Simulation summary

Formula	Symmetry	System	Functional	Remark	Result
rutile GeO2	P42/mnm	vacancy of Ge, net spin 2 μB at charge -2 and 1 μB at charge -3	DFT-r2SCAN	such values missed their lab check	0 K emission peak width (FWHM) for capture of a CBM electron by the -2 charge state 0.45 eV
Os2Al3	I4/mmm	free-standing 2.83 nm thick (001) film, 20 atomic layers, both faces Al-terminated and cut 1.26 Å above the next Os layer, 300 K, current along [110]	PBEsol + non-self-consistent spin-orbit coupling on rescaled r²SCAN geometries	not checked against measurements	G_ball/W (ΔEF = -0.2 eV) 28.8 G₀/nm; G_ball/W (ΔEF = -0.1 eV) 23.6 G₀/nm; G_ball/W (ΔEF = +0.1 eV) 16.2 G₀/nm; G_ball/W (ΔEF = +0.2 eV) 13.6 G₀/nm